First-principles data

TiPdAu (I4mm) / DFT-PBEsol / formation energy -0.63 eV/atom
TaPt (P4/mmm) / r2SCAN+SOC / formation energy -0.69 eV/atom
ordered Sr<sub>1.5</sub>Ca<sub>0.5</sub>SCl<sub>2</sub> (Pm) / PET-OMat-S+D3(BJ) (machine-learned potential) / formation energy -2.55 eV/atom
Sb<sub>2</sub>CrS<sub>6</sub> (C2/m), sheet, 1 layer thick / DFT (LDA) (remark: doubtful: it includes the strain energy of another functional's geometry) / formation energy -0.37 eV/atom
ordered TaMo<sub>0.25</sub>W<sub>0.75</sub>N (I4mm) / DFT-r2SCAN / formation energy -0.85 eV/atom
ordered Co<sub>2</sub>Si<sub>0.5</sub>Ge<sub>0.5</sub> (Pmn2<sub>1</sub>) / SevenNet-l3i5 (machine-learned potential) / formation energy -0.33 eV/atom
ScZrCoSi<sub>2</sub> (C2/m) / DFT-HSE06 (remark: doubtful: it includes the strain energy of another functional's geometry) / formation energy -0.84 eV/atom
Cs2KInCl6 (Fm-3m) / PBEsol+D3(BJ) (remark: doubtful: it includes the strain energy of another functional's geometry) / formation energy -1.96 eV/atom
Ti<sub>5</sub>Ni<sub>6</sub>Al (Immm) / PET-OMat-S (machine-learned potential) / formation energy -0.43 eV/atom
ordered Ba<sub>0.5</sub>Sr<sub>0.5</sub>Ge (Pmc2<sub>1</sub>) / PBEsol+D3(BJ) (remark: doubtful: it includes the strain energy of another functional's geometry) / formation energy -0.69 eV/atom
La2O3 (R-3c) / r2SCAN-L (remark: doubtful: the cell isn't fully relaxed) / formation energy -3.59 eV/atom [lab value: La2O3 (P-3m1): formation enthalpy -1794.1 kJ/mol (298 K)]
Fe<sub>2</sub>S<sub>3</sub>N (Pm) / DFT-r2SCAN / formation energy -0.17 eV/atom